Simulation summary

We ran ωB97M-V/SMD//B3LYP-D4 on the cleavage of the Si–O bond in the Hf silicate model cluster Si(OH)₃-OHf(OH)₃ by aqueous HF₂⁻ (associative pathway, 3 additional explicit waters, etchant concentration 1 mol/L) (remark: this method missed its lab check; the change with temperature is unreliable; the metal has fewer neighbors than in many solids, so may react far more easily than its film; the metal may hold too few waters; forms with a further bridge, which can be much lower, were left out) and found that its Gibbs free energy barrier at 80 °C (largest rise from the reactants or any preceding minimum) is 51.1 kJ/mol and its decadic logarithm of the Eyring–Polanyi rate per bond in s⁻¹ at 80 °C with etchant at 1 mol dm⁻³ is 5.3.
We ran DD-r²SCAN on vanadium on the gallium site in InGaZnO₄ (IGZO) (space group No. 10) (cation-ordered cell, minimum-energy defect configuration for every charge state) (remark: not checked against measurements) and found that its trace of the relaxation volume tensor for q = +2, E_F at the VBM is 5.6 Å^3, its V_rel (q = +2, E_F = CBM) is 13.0 Å^3, its biaxial strain coefficient of the formation energy ((001) plane, tensile strain positive) in charge state +2, Fermi energy at the valence-band maximum is 119 meV/% and its dE^f/dε under [100] uniaxial tension, charge state +2, E_F = E_V is 13 meV/%.
When CH₂NH* dissociation to CH₂N* + H* at the (111) surface of molybdenum is calculated with rev-vdW-DF2, the stretched N-H bond length in the TS geometry (bond breaking) is 1.45 Å, the magnitude of the imaginary frequency at the transition state in the rigid-slab approximation is 1307 cm^-1, the net adsorbate charge at the transition state from Bader analysis is -1.03 e and the ZPE correction to the forward barrier is -0.19 eV.
When gaseous Rh(PF3)⁺ (triplet, cation of: (trifluorophosphine)rhodium) is calculated with ωB97X-D3(BJ), the internuclear separation R(Rh–P) is 2.253 Å.